DFT results

Calculations on tetragonal spinel manganese(II,III) oxide with derived from the RPA on the spins' coupling (on r2SCAN+U's orbitals) yield an abs(ΔE_RPA) between FM and the lowest-lying non-FM ordering of 58 meV per magnetic atom. Calculations on Mg3FeO4 (Pm-3m, No. 221) with derived from the RPA on the spins' coupling (on r2SCAN+U's orbitals) yield an abs(ΔE_RPA) between FM and the lowest-lying non-FM ordering of 75 meV per magnetic atom. With derived from the RPA on the spins' coupling (on r2SCAN+U's orbitals), we obtain for manganese(II) fluoride (Fm-3m, No. 225) an abs(ΔE_RPA) between FM and the lowest-lying non-FM ordering of 6.4 meV per magnetic atom. Calculations on Mn7F16 (R-3, No. 148) with derived from the RPA on the spins' coupling (on r2SCAN+U's orbitals) yield an abs(ΔE_RPA) between FM and the lowest-lying non-FM ordering of 5.5 meV per magnetic atom. Calculations on GaCrTeO6 (P42nm) with derived from the RPA on the spins' coupling (on r2SCAN+U's orbitals) (remark: too small to rank the orders) yield an abs(ΔE_RPA) between FM and the lowest-lying non-FM ordering of 1.2 meV per magnetic atom. With derived from the RPA on the spins' coupling (on r2SCAN+U's orbitals), we obtain for Mn5O8 (C2/m, No. 12) an abs(ΔE_RPA) between FM and the lowest-lying non-FM ordering of 30 meV per magnetic atom. With derived from the RPA on the spins' coupling (on r2SCAN+U's orbitals), we obtain for BaMn2F6 (P-31m) (remark: too small to rank the orders) an abs(ΔE_RPA) between FM and the lowest-lying non-FM ordering of 0.1 meV per magnetic atom.